formula	symmetry	functional	result
GaBi2	P6/mmm	r2SCAN+rVV10	NN Bi–Bi separation 3.20 Å; NN Ga–Ga separation 3.26 Å
HfNi6Ga6	Immm, orthorhombic	r2SCAN	first-neighbor distance r(Ni–Ga) 2.44 Å; first-neighbor distance r(Hf–Ga) 2.74 Å
Fe2Pd9Sb	P4/mmm, tetragonal	r2SCAN	first-neighbor distance r(Fe–Pd) 2.71 Å; NN Pd–Pd separation 2.72 Å; first-neighbor distance r(Pd–Sb) 2.77 Å
Fr2KMn2F7	I4/mmm, tetragonal	r2SCAN+U	first-neighbor distance r(Mn–F) 2.07 Å; first-neighbor distance r(K–F) 2.95 Å; first-neighbor distance r(Fr–F) 3.05 Å
FeHfBr6	C2/c, monoclinic	r2SCAN+U+rVV10	first-neighbor distance r(Hf–Br) 2.60 Å; first-neighbor distance r(Fe–Br) 2.63 Å
ScRhIn	P-62m, hexagonal	r2SCAN	first-neighbor distance r(Rh–In) 2.70 Å; first-neighbor distance r(Sc–Rh) 2.88 Å
Li2HgSI2	Cmc21, orthorhombic	r2SCAN+rVV10	first-neighbor distance r(Hg–S) 2.36 Å; first-neighbor distance r(Li–S) 2.47 Å; first-neighbor distance r(Li–I) 2.73 Å
MgAuZnGa	R3m, rhombohedral	r2SCAN	first-neighbor distance r(Au–Ga) 2.57 Å; first-neighbor distance r(Mg–Au) 2.65 Å; first-neighbor distance r(Au–Zn) 2.75 Å